{"compound": "Ir(cyclo[CCH2CH2CHCHCH2CH2CH])(MeCp) adsorbed on Ir(100)", "method": "rev-vdW-DF2", "remark": "an adsorbate's ring lies on the surface, and has nearly left its metal", "shortest bond from adsorbate Ir to surface Ir [Å]": 2.66, "shortest bond from adsorbate C to surface Ir [Å]": 2.06, "longest C-C bond length within the adsorbate [Å]": 1.54, "longest Ir-C bond length within the adsorbate [Å]": 2.23}